TaRu4Al3 (No. 123), (112) surface plane; DFT-r2SCAN; workfunction: 4.74 eV